DFT results

When ErNiAl [P-62m] is calculated with DFT (r2SCAN), the unscreened plasma energy of free electrons is 4.17 eV, the least unscreened plasma energy over polarisations is 3.40 eV, the lowest plasmon is 15.43 eV, the sunlight absorbed by an opaque piece is 41 %, the daylight through a 10 nm film is 21 % and the width of hyperbolic range is 0.00 eV.

We ran DFT (r2SCAN) on ZrTi2NiIr2Al3 [Amm2, orthorhombic] and found that its unscreened plasma energy of free electrons is 1.55 eV, its least unscreened plasma energy over polarisations is 0.79 eV, its lowest plasmon is 16.52 eV, its sunlight absorbed by an opaque piece is 43 %, its daylight through a 10 nm film is 20 % and its width of hyperbolic range is 0.00 eV.